Calculated properties

Task: estimate the PBE result for Ge<sub>3</sub>Si<sub>3</sub>N<sub>8</sub> (space group Pm, No. 6).
Answer: shortest distance from Ge to its first shell of neighbours 1.823 Å and longest distance from Ge to its first shell of neighbours 1.870 Å